1. YCrSnO6 (Cc): r2SCAN+U rigidity modulus 64.1 GPa, E-modulus 168 GPa, transverse contraction ratio 0.31, crystallographic density Dx 5.34 g/cc, K 143 GPa, universal anisotropy factor AU 0.74
2. BaGe2La (Cmcm): DFT (r2SCAN) rigidity modulus 32.1 GPa, E-modulus 77.2 GPa, transverse contraction ratio 0.20, crystallographic density Dx 5.72 g/cc, K 41.8 GPa, universal anisotropy factor AU 0.43
3. C8H8Cl2N4Zn (Ccce): r2SCAN+rVV10 rigidity modulus 10.7 GPa, E-modulus 27.5 GPa, transverse contraction ratio 0.28, crystallographic density Dx 1.85 g/cc, K 17.9 GPa, universal anisotropy factor AU 1.4
4. Al2MgSe2Te2 (C2): r2SCAN+rVV10 rigidity modulus 19.1 GPa, E-modulus 48.8 GPa, transverse contraction ratio 0.28, crystallographic density Dx 4.07 g/cc, K 36.1 GPa, universal anisotropy factor AU 1.3
5. Co3Si (Fm-3m): DFT (r2SCAN) rigidity modulus 102 GPa, E-modulus 266 GPa, transverse contraction ratio 0.30, crystallographic density Dx 7.99 g/cc, K 225 GPa, universal anisotropy factor AU 1.2
6. AlGaZnZr (Pmmm): DFT (r2SCAN) rigidity modulus 81.7 GPa, E-modulus 198 GPa, transverse contraction ratio 0.21, crystallographic density Dx 6.35 g/cc, K 113 GPa, universal anisotropy factor AU 0.00
7. (NO2)BF4 (P21/c): r2SCAN+rVV10 rigidity modulus 10.0 GPa, E-modulus 26.0 GPa, transverse contraction ratio 0.30, crystallographic density Dx 2.34 g/cc, K 19.8 GPa, universal anisotropy factor AU 1.3
8. PrPdSi (P21/c): DFT (r2SCAN) rigidity modulus 43.3 GPa, E-modulus 114 GPa, transverse contraction ratio 0.31, crystallographic density Dx 7.23 g/cc, K 102 GPa, universal anisotropy factor AU 0.20
9. IrPt4Rh5 (P4/mmm): DFT (r2SCAN) rigidity modulus 129 GPa, E-modulus 334 GPa, transverse contraction ratio 0.30, crystallographic density Dx 17.1 g/cc, K 274 GPa, universal anisotropy factor AU 0.20
10. BiSb3Te6 (P21/m): r2SCAN+rVV10 rigidity modulus 7.5 GPa, E-modulus 20.4 GPa, transverse contraction ratio 0.36, crystallographic density Dx 6.41 g/cc, K 22.2 GPa, universal anisotropy factor AU 16 [measured: Bi0.5Sb1.5Te3 (alloy, R-3m): shear modulus 21.1 GPa (initial sample before powdering, 4 mass% excess Te, ultrasonic), Young's modulus 45 GPa (polycrystal, ball milled, spark plasma sintered, grain size about 63 um, PEM), Poisson's ratio 0.292 (initial sample before powdering, 4 mass% excess Te, ultrasonic), bulk modulus 43.7 GPa (initial sample before powdering, 4 mass% excess Te, ultrasonic)]
11. Pt5SbSi (P4/mmm): DFT (r2SCAN) rigidity modulus 25.5 GPa, E-modulus 73.4 GPa, transverse contraction ratio 0.44, crystallographic density Dx 16.5 g/cc, K 209 GPa, universal anisotropy factor AU 31
12. As2Au4Ca (R-3m): DFT (r2SCAN) rigidity modulus 12.6 GPa, E-modulus 35.9 GPa, transverse contraction ratio 0.42, crystallographic density Dx 11.6 g/cc, K 70.5 GPa, universal anisotropy factor AU 2.5